Computed values

1. diamond-cubic Ge (Fd-3m), Cd on Ge's site: DFT (r2SCAN) shortest Cd–Ge bond length, q = -1 2.49 angstrom, off-center distance of the Cd dopant, charge state -1 0.02 angstrom, shortest Cd–Ge bond length, q = -2 2.48 angstrom, off-center distance of the Cd dopant, charge state -2 0.03 angstrom